First-principles data

Compound	Space group	System	Functional	E_vac − E_F [eV]
hexagonal Sc4InSnC2(11-20)	P-6m2, No. 187	5.0 Å film	HSE06	3.3
tetragonal HfTi4N4(0 0 1)	I4/m, No. 87	6.3 Å film	HSE06	2.5